r2SCAN meta-GGA run on InGaZnO₄ with an amorphous structure, O atom (bonded to 2 In and 2 Zn; 3.44 Å from the defect) at interstitial H (charge -1; as a hydroxyl; nearest metals Zn at 2.4 Å, Zn at 2.6 Å, In at 2.8 Å, In at 2.8 Å and In at 2.9 Å) (remark: such values missed their lab check; a learned potential made the glass; it may ionize in a larger cell; metals trap two of the electrons, and in HSE06 such forms are almost never as stable as charge +1) finished: quadrupole coupling C_Q of ¹⁷O = -1.91 MHz, field-gradient asymmetry η = 0.80